Calculated properties

| Compound | Space group | Case | Functional | Result |
|---|---|---|---|---|
| TaN | P-62m | - | r2SCAN | adhesion work on the Ni(111) surface (r2SCAN meta-GGA) 3.51 J/m^2 |
| WC-type VN | - | partner: Ni(111), face: (1 0 0) | r2SCAN | adhesion work on the Ni(111) surface (r2SCAN meta-GGA) 4.72 J/m^2; r2SCAN wetting ratio with Ni(111) 1.11 |